Simulation summary

Compound; Symmetry; Case; Theory; Electron affinity [eV]
Cu2SSe3SiZn; #8; (010) face, t_film = 11.5 Å; r2SCAN+rVV10; 4.00
FrH3K2; #164; (11-20) face, t_film = 4.1 Å; HSE06 hybrid DFT; 0.78